## C2H5OH* on an otherwise adsorbate-free Pt(111) facet, coverage 0.94 per nm², intact
rev-vdW-DF2 results
shortest bond length between an O atom of the adsorbate and an Pt atom of the surface: 2.33 Å

## lone titanium atom on a free-standing one-layer 1H-WSe₂ membrane with one vacant Se column (two Se atoms missing)
HSE06+rVV10 on r²SCAN+rVV10 geometries results
remark: the same calculation in r2SCAN+rVV10 missed its lab check
E_ads at the most favorable site, referenced to the isolated atom, positive for binding: 4.32 eV
E_TS − E_free atom for penetration through the sheet: -2.05 eV
energy of the lowest-energy site referenced to the adatom on the pristine sheet: -2.96 eV
energy relative to an adatom on the pristine sheet at the transition state for passing through: -0.69 eV

## Ir(cyclo[C(CH2)CHCHCHCH]) adsorbed on Ir(111)
r²SCAN+rVV10//rev-vdW-DF2 results
remark: the same calculation in rev-vdW-DF2 missed its lab check
formation energy E_f with respect to solid iridium and gaseous CH₄ and H₂: 6.42 eV

## O substituting for an inner S atom in freestanding single-layer TiS₃
rev-vdW-DF2 results
remark: a lower bound, as the guest's own compounds aren't counted; not checked against measurements
formation energy in charge state 0, Ti-rich conditions, with O in equilibrium with O₂ gas: -2.89 eV
formation energy in charge state 0, S-rich conditions, with O in equilibrium with O₂ gas: -1.50 eV

## Ag(111) with 3.5 F per nm² on its terrace, etch step *AgF + *F → AgF2(g) (the Ag is an adatom, and takes F from the terrace), 1.15 nm² cell
transition-state theory on RPBE//r²SCAN+rVV10 results
remark: not checked against measurements; a lower path may exist; the products lie above the transition state
lg(k/s⁻¹) for passage over the barrier at 25 °C: 11.5
lg(k/s⁻¹) for passage over the barrier at 250 °C: 11.9
lg(k/s⁻¹) for passage over the barrier at 600 °C: 12.2

## MgCu2-type HfMo₂, r2SCAN structure
LAK + Boltzmann transport with a constant relaxation time results
remark: the same calculation in r2SCAN missed its lab check on Hall coefficients for a constant mean free path
initial slope dρ_H/dB of the ordinary Hall resistivity at 295 K (negative if electron-like): 0.974 ×10⁻¹⁰ m³/C

## a-Al₂O₃ functionalized with OH at 7.2 groups/nm², surface O atom (bonded to 3 Al, and to In of the adsorbate; 1.8 Å below the adsorbate-free surface's top heavy atom) beside intact adsorbed InCl3, coverage 0.90 per nm²
r²SCAN on r²SCAN+rVV10 geometries results
remark: one small patch, and a learned potential made the glass; the surface is metastable, as it has a lower form; a bond of the surface opens
Bader atomic charge q(O) in the electronic ground state: -1.60 e
atoms-in-molecules (AIM) charge on O with the core vacancy present and its charge counted: -0.94 e

## amorphous InGaZnO4, Zn atom (bonded to 5 O; 2.93 Å from the defect) at an O vacancy holding one H (charge -1; as H on metal; the missing O was bonded to 2 In and 1 Zn; nearest metals In at 2.0 Å, In at 2.1 Å, Zn at 2.4 Å, Ga at 2.8 Å and Ga at 2.9 Å)
DFT-r2SCAN results
remark: not checked against measurements; a learned potential made the glass; metals trap two of the electrons, and in HSE06 such forms are almost never as stable as charge +1; without the cell's charged background, about 0.2 eV higher per unit of positive charge; with the core hole its sign may differ
initial-state chemical shift of the Zn 1s binding energy from its mean in the defect-free film: -0.26 eV
defect-induced initial-state shift in the Zn 1s binding energy of the same atom: -0.02 eV

## gas-phase dissociative electron attachment e⁻ + Zr(CH2tBu)Cl3 → Zr(CH2tBu)Cl2⁻ + Cl
ωB97M-V//ωB97X-D3(BJ) results
remark: not checked against measurements; a ground state's spin is unsure
thermochemical threshold at 0 K: 3.98 eV

## TiN(100) (clean surface), bis(ethylcyclopentadienyl)ruthenium adsorbed on a full inhibitor layer of aniline (bound by aniline → C6H6N* + ½ H2; 4.5 per nm²), less one molecule per cell,, 1.78 nm² cell
transition-state theory on r²SCAN+rVV10 results
remark: not checked against measurements; its electronic state is in doubt; with estimated vibrations
Arrhenius activation energy of molecular desorption at 250 °C: 0.74 eV
log10 of the pre-exponential for desorption of the adsorbed molecule without reaction, in s⁻¹, at 250 °C: 18.2
log10 of the molecular desorption rate constant in s⁻¹ at 150 °C: 9.5
log10 of the molecular desorption rate constant in s⁻¹ at 250 °C: 11.2
log10 of the molecular desorption rate constant in s⁻¹ at 350 °C: 12.3

## reaction Ti(cyclo[CCHCHCHCHCH])* → Ti* + cyclo[CCHCHCHCHCH]* on Al-terminated γ-TiAl(110)
RPBE//rev-vdW-DF2 results
remark: may include the slab's own magnetism; no saddle was found on the path; the top lies below the separated reactants or products
E_max(proposed path) − E(adsorbed reactant): 1.20 eV

## F_O in the TiN(001)/a-Ta₂O₅/TiN(001) stack with 5.2 excess O per nm², 10.6 Å from the electrode's outer plane at interface 1, in the amorphous Ta2O5, at a site bonded to 2 Ta, 8.6×10¹³ per cm²
DFT-r2SCAN results
remark: one site in one model
q at E_F of the electrode: 1 e
electron transfer to the electrode from the defect (QTAIM/Bader), number of electrons: 0.28
Bader charge on F: -0.76 e
shortest interatomic distance from the F atom to a bonded neighbor, Ta: 2.13 Å

## α-quartz SiO₂, C replacing O paired with H at an interstitial site, net spin 0 μB at charge +1 and 1 μB at charge 0
DD-r²SCAN results
remark: such barriers missed their lab check, and real ones can be far lower
hole capture barrier E_b (classical, CCD, initial charge state q = 0): 0.87 eV
ΔE_b for h⁺ capture (Marcus), initial charge state 0: 0.72 eV

## solution-phase process SiF₃(CH(SiH₃)₂) + H₂O → SiF₃(OH) + SiH₃(CH₂SiH₃) (solvent: water), undissociated molecules at 1 mol/L in pure water, no explicit solvent
ωB97M-V/C-PCM//B3LYP-D4 results
remark: checked against only a few measurements
Δ_rG(25 °C): -87.7 kJ/mol

## Y in place of Zr paired with a vacancy of O at the 180° domain wall on (100) in polar orthorhombic (Pca21) ZrO2, with the tetragonal pattern reversed and the polar layers in register, charge +1, defect at (0, 0, 0) and (-0.25, -0.25, 0.25) of the non-polar parent's cell, 3-fold O site, one defect per 51 Å² of wall
HSE06 on r²SCAN+rVV10 geometries results
remark: not checked against measurements; the wall slides freely from some places; the wall is held partway through a step, so it depends on the defects' spacing; uncorrected for its images' field, which can attract the wall
E_bind (defect–wall, positive when attractive): 1.151 eV

## hafnon (HfSiO₄), Si-site vacancy, net spin 2 μB at charge 0 and 1 μB at charge -1
DFT-HSE06 results
remark: the same atoms are lower as another defect; such values missed their lab check
emission FWHM at 0 K for electron capture in charge state 0: 0.62 eV
PL band width W(0 K) for hole capture by the -1 state: 0.53 eV

## gas-phase dissociation Sn(acac) → Sn + acac, acac: acetylacetonato
CCSD(T)//ωB97X-D3(BJ) results
remark: not checked against measurements; an atom's spin-orbit lowering may be too small
BDE at 0 K: 3.55 eV

## P21/c Hf₀.₅Zr₀.₅O₂ co-doped with 6.25% Sc on the cation sublattice and 3.12% F on the anion sublattice, stress-free, one quasi-random Hf15Zr15Sc2O62F2 cell
r²SCAN+rVV10 results
remark: not checked against measurements
E − E_Pca2_1: -37.0 meV per formula unit

## ZrO₂/SiO₂/(001) Si heterostructure, Si atom (bonded to 4 Si at 2.35 to 2.37 Å; 7.2 Å into the Si from the Si/SiO2 interface at the channel's upper face) in a stack
HSE06 ΔSCF results
remark: atoms' shifts narrowly missed their lab check; one small model of the interface; the frozen core made Si's shifts 12% too large in test molecules
Si 2p XPS peak shift towards higher binding energy from the average position inside the elemental silicon: 0.00 eV

## splitting of the silicon model compound Si(OH)₃-SiH₃ at the Si-Si bond by the F⁻ anion in water, 2 further explicit waters, etchant at 1 mol/L, associative path
ωB97M-V/SMD//B3LYP-D4 results
remark: this method missed its lab check; the change with temperature is unreliable; B3LYP-D4 and ωB97M-V disagree, so the saddle may be misplaced
maximum Gibbs energy rise from the reactants or any minimum to a later transition state at 80 °C: 45.0 kJ/mol
common logarithm of the transition-state theory (TST) rate per bond per second in 1 molar etchant at 80 °C: 6.2

## aqueous SiH(OSiH3)2-OSiH3, before any attack on the bond shown by the dash
ωB97M-V/SMD//B3LYP-D4 results
Wiberg bond index of the Si–O bond to the leaving group: 0.73
intrinsic atomic orbital (IAO) charge on the Si center: 1.69 e
IAO partial charge of the leaving oxygen atom: -1.02 e
HOMO energy level (E_HOMO): -10.949 eV
energy of the lowest unoccupied molecular orbital (which may be diffuse): 0.882 eV

## Ge-substituted rutile TiO₂ (1 Ge_Ti per 8-f.u. cell), (001) film at 0% biaxial strain, space group C2/m
r²SCAN+rVV10 results
remark: not checked against measurements
effective coordination number (ECoN) of Ge: 6
max. Ge displacement from ideal site: 0.00 Å
max. O displacement from ideal site: 0.06 Å

## monoclinic ordered Hf₀.₅Zr₀.₅O₂ [Pc, #7], Al replacing Zr, polar orthorhombic phase, Hf and Zr in alternate (001) planes, charge 0, spin 1/2, about C1 symmetry, nucleus: Zr with 7 O at 2.04 to 2.29 Å, 3.68 Å from the atom with the most spin
DD-PBE0 on HSE06 geometries results
remark: a lower, rearranged state exists
quadrupolar coupling constant of ⁹¹Zr: -19.8 MHz
∫(ρ↑ − ρ↓) dV over the atom's Voronoi cell: -0.001 electrons

## HfO₂ in the polar orthorhombic Pca2_1 structure with Sc replacing 6.25% of the cations and O vacancies on 1.56% (compensating) and 1.56% (uncompensated) of the O sites, stress-free, one quasi-random Hf30Sc2O62 cell, single domain, axis 1 the long one and 3 along the polarization as counted from fluorite
r²SCAN+rVV10 results
remark: not checked against measurements
elastic stiffness constant C44: 90 GPa
elastic stiffness constant C55: 91 GPa
elastic stiffness constant C66: 126 GPa